{"compound": "SiO2(101) (α-cristobalite, 4.9 single silanols/nm²)", "system": "band of the torsion of OH bonded to Si (mixed with the Mo-C stretch of C bonded to Mo and O; one mode per cell) at the reacting site after the step Mo(CO)6 → Mo(CO)5* + CO, 1.6 nm² cell", "method": "r2SCAN+rVV10", "remark": "such values missed their lab check in r2SCAN+rVV10; the product may have lower forms; less sure, as it couples to atoms that were held", "harmonic wavenumber [cm-1]": 452}